Calculated properties

[HSE] amorphous Al2O3 on amorphous SiO2, Al atom (bonded to 4 O at 1.71 to 1.86 Å; 2.3 Å from the defect's centre; 2.8 Å into the amorphous Al2O3 from the interface) at interstitial H (charge +1; 4.0 Å into the amorphous Al2O3 from the interface) in a stack (remark: one small model of the interface): ground-state Al partial charge from intrinsic atomic orbitals = 1.41 e
[HSE] Al2O3/Ge(001) stack, Al atom (bonded to 5 O at 1.77 to 2.10 Å; 2.0 Å into the amorphous Al2O3 from the interface) in a stack (remark: one small model of the interface): ground-state Al partial charge from intrinsic atomic orbitals = 1.33 e
[HSE] Al2O3 on As-terminated In0.5Ga0.5As(001), Al atom (bonded to 3 O at 1.78 to 1.91 Å and 1 As at 2.34 Å; 0.6 Å into the amorphous Al2O3 from the interface) in a stack (remark: one small model of the interface; the alloy is an ordered stand-in): ground-state Al partial charge from intrinsic atomic orbitals = 0.97 e
[HSE] a-Al2O3-coated a-Si3N4, Al atom (bonded to 3 O at 1.77 to 1.89 Å and 1 N at 1.83 Å; 0.4 Å into the amorphous Al2O3 from the interface) in a stack (remark: one small model of the interface): ground-state Al partial charge from intrinsic atomic orbitals = 1.25 e
[HSE06 on HSE06+D3(BJ) geometries] a-Al2O3/ML-MoS2, Al atom (bonded to 1 F at 1.66 Å and 3 O at 1.74 to 1.81 Å; bonded to the added F; 1.9 Å into the amorphous Al2O3 from the interface) at an O dangling bond (backed by one Al) with F in place of the O (charge 0; 0.8 Å into the amorphous Al2O3 from the interface) in a stack (remark: one small model of the interface): ground-state Al partial charge from intrinsic atomic orbitals = 1.43 e
[HSE] amorphous Al2O3 on amorphous InGaZn4O7, Al atom (bonded to 4 O at 1.71 to 1.83 Å; 2.0 Å into the amorphous Al2O3 from the interface) in a stack (remark: one small model of the interface): ground-state Al partial charge from intrinsic atomic orbitals = 1.29 e
[HSE06 on HSE06+D3(BJ) geometries] amorphous-Al2O3/SnO(001) stack, Al atom (bonded to 5 O at 1.80 to 1.94 Å; 5.2 Å into the amorphous Al2O3 from the interface) in a stack (remark: one small model of the interface): ground-state Al partial charge from intrinsic atomic orbitals = 1.34 e
[HSE] Al2O3 film on the In-terminated InP(001) substrate, Al atom (bonded to 5 O at 1.73 to 1.92 Å; 3.5 Å into the amorphous Al2O3 from the interface) in a stack (remark: one small model of the interface): ground-state Al partial charge from intrinsic atomic orbitals = 1.32 e
[HSE] a-Al2O3-coated a-InGaZnO4, Al atom (bonded to 3 O at 1.72 to 1.74 Å and 1 N at 2.00 Å; bonded to the added N; 3.8 Å into the amorphous Al2O3 from the interface) at an O vacancy with added N (charge +3; spin moment 2 μB; 2.2 Å into the amorphous Al2O3 from the interface) in a stack (remark: one small model of the interface; includes a wider rearrangement of the stack; atoms move off their sites): ground-state Al partial charge from intrinsic atomic orbitals = 1.33 e
[HSE] o-phase HfO2(100) on an amorphous Al2O3 layer, Al atom (bonded to 6 O at 1.91 to 2.01 Å; 1.0 Å into the amorphous Al2O3 from the interface) in a stack (remark: one small model of the interface): ground-state Al partial charge from intrinsic atomic orbitals = 1.24 e
[HSE] a-Al2O3 on (-201)-oriented β-Ga2O3, Al atom (bonded to 4 O at 1.77 to 1.85 Å; 3.9 Å into the amorphous Al2O3 from the interface) in a stack (remark: one small model of the interface; the glass has partly ordered): ground-state Al partial charge from intrinsic atomic orbitals = 1.35 e
[HSE] Al2O3 on Ga-terminated GaAs(001), Al atom (bonded to 4 O at 1.74 to 1.82 Å; 6.5 Å into the amorphous Al2O3 from the interface) in a stack (remark: one small model of the interface): ground-state Al partial charge from intrinsic atomic orbitals = 1.35 e
[HSE] Al2O3/4H-SiC(0001) stack, Al atom (bonded to 5 O at 1.81 to 1.94 Å; 5.9 Å into the amorphous Al2O3 from the interface at the C face (000-1) of 4H-SiC) in a stack (remark: one small model of the interface): ground-state Al partial charge from intrinsic atomic orbitals = 1.34 e
[HSE] a-ZrO2-coated a-Al2O3, Al atom (bonded to 4 O at 1.71 to 1.78 Å; 0.2 Å into the amorphous Al2O3 from the interface) in a stack (remark: one small model of the interface): ground-state Al partial charge from intrinsic atomic orbitals = 1.28 e
[HSE] GaN(0001)–Al2SiO5 interface structure, Al atom (bonded to 4 O at 1.79 to 1.99 Å and 1 N at 1.99 Å; 1.0 Å into the amorphous Al2SiO5 from the interface at the N face (000-1) of GaN) in a stack (remark: one small model of the interface): ground-state Al partial charge from intrinsic atomic orbitals = 1.25 e
[HSE] Al2O3 on GaN(0001), Al atom (bonded to 4 O at 1.73 to 1.81 Å; 1.8 Å from the defect's centre; 1.5 Å into the amorphous Al2O3 from the interface at the Ga face (0001) of GaN) at an O vacancy (charge +2; 2.7 Å into the amorphous Al2O3 from the interface at the Ga face (0001) of GaN) in a stack (remark: one small model of the interface; the glass has partly ordered; includes a wider rearrangement of the stack; atoms move off their sites): ground-state Al partial charge from intrinsic atomic orbitals = 1.33 e
[HSE] Al0.25Ga0.75N capped with Si3N4 on its polar surfaces, Al atom (bonded to 4 N at 1.89 to 1.91 Å; 5.8 Å into the Al0.25Ga0.75N from the interface at the metal face (0001) of Al0.25Ga0.75N) in a stack (remark: one small model of the interface): ground-state Al partial charge from intrinsic atomic orbitals = 1.08 e
[HSE] a-Al2O3-coated a-In3GaZn2O8, Al atom (bonded to 4 O at 1.74 to 1.88 Å; 2.7 Å from the defect's centre; 5.0 Å into the amorphous Al2O3 from the interface) at an O vacancy with added N (charge +1; 5.2 Å into the amorphous Al2O3 from the interface) in a stack (remark: one small model of the interface; includes a wider rearrangement of the stack): ground-state Al partial charge from intrinsic atomic orbitals = 1.36 e
[HSE] a-Al2O3-coated a-InGa3Zn2O8, Al atom (bonded to 4 O at 1.75 to 1.78 Å; 4.2 Å into the amorphous Al2O3 from the interface) in a stack (remark: one small model of the interface): ground-state Al partial charge from intrinsic atomic orbitals = 1.38 e
[HSE] Al0.25Ga0.75N(0001)–Al2O3 interface structure, Al atom (bonded to 3 N at 1.89 to 1.98 Å and 1 Ga at 2.68 Å; 1.8 Å from the defect's centre; 6.2 Å into the Al0.25Ga0.75N from the interface at the Ga face (0001) of Al0.25Ga0.75N) at an N vacancy (charge -1; 6.1 Å into the Al0.25Ga0.75N from the interface at the N face (000-1) of Al0.25Ga0.75N) in a stack (remark: one small model of the interface; the glass has partly ordered): ground-state Al partial charge from intrinsic atomic orbitals = 0.84 e
[HSE] Al2O3/Si(001) stack, Al atom (bonded to 4 O at 1.75 to 1.79 Å; 7.2 Å into the amorphous Al2O3 from the interface) in a stack (remark: one small model of the interface): ground-state Al partial charge from intrinsic atomic orbitals = 1.36 e